First-principles data

With DFT-r2SCAN, we obtain for a (3 2 1) slab of Zr4AlGe (zirconium aluminum germanide) [No. 97] a surface energy of 2.03 J m⁻².
With r2SCAN+rVV10, we obtain for a (0 0 1) slab of RbClO4 [No. 62] a surface energy of 0.22 J m⁻².